Calculated properties

columbite MgNb2O6 was studied in harmonic phonons in HSE06 (as a correction to r2SCAN's), where its HSE06 rms displacement of Mg along one axis at 298 K equals 0.078 Å and its Mg phonon band center from HSE06 equals 290 cm^-1.